First-principles data

Within SCAN, monoclinic KInS2 (space group C2/c) is found to have an E_f of -1.2 eV per atom.

Within DFT-PBE, tetragonal bismuth oxyiodide is found to have an E_f of -1.0 eV per atom.

Within PBE0, alpha-iron tetraphosphide (space group P2_1/c) is found to have an E_f of -0.3 eV per atom.

orthorhombic ytterbium(II) chloride (space group Pbca) was studied in optB88-vdW, where its E_f equals -2.5 eV per atom. In the lab, it shows a formation enthalpy of -191.1 kcal/mol, or -2.762 eV/atom (298 K).

alpha-pentatantalum trisilicide was studied in DFT-PBEsol, where its E_f equals -0.7 eV per atom. Experiment gives Ta5Si3 (I4/mcm) a formation enthalpy of -76 kcal/mol (298 K).

Within MS2, MnGeP2 (space group I-42d) is found to have an E_f of -0.2 eV per atom.

cubic potassium hexaboride (space group Pm-3m) was studied in vdW-DF3-opt2, where its E_f equals 0.0 eV per atom.

Within HSE06+D3, tetragonal TiAu2 (space group I4/mmm) is found to have an E_f of -0.5 eV per atom.

Within DFT-PBEsol, rhombohedral thallium(I) oxide (space group R-3m) is found to have an E_f of -0.6 eV per atom. As measured, it has a formation enthalpy of -42.3 kcal/mol.

Within r2SCAN+D3, orthorhombic Cs4Ge(P2Se6)2 (space group Pca2_1) is found to have an E_f of -0.7 eV per atom.

Be3Al2Si6O18 beryl was studied in HSE06+D3, where its E_f equals -3.0 eV per atom. In experiments on it, the formation enthalpy is -9007 kJ/mol (beryl, 298 K).

NiO (space group Fm-3m) was studied in DFT-PBE, where its E_f equals -0.6 eV per atom. In the lab, NiO (Fm-3m) shows a formation enthalpy of -57.5 kcal/mol (298 K).

Within DFT (LDA), gallium phosphide is found to have an E_f of -0.4 eV per atom. In the lab, it shows a formation enthalpy of -102 kJ/mol (cubic).

tetragonal Cs5P5Se12 (space group P-4) was studied in SCAN, where its E_f equals -0.7 eV per atom.

Within LAK, tetragonal dinickel boride (space group I4/mcm) is found to have an E_f of -0.2 eV per atom. When it is measured, the formation enthalpy is -63.8 kJ/mol, or -0.22 eV/atom (tetragonal, 298 K).

Within MS2, tetragonal lithium hydroxide (space group P4/nmm) is found to have an E_f of -1.6 eV per atom. When it is measured, the formation enthalpy is -1.65 eV/atom.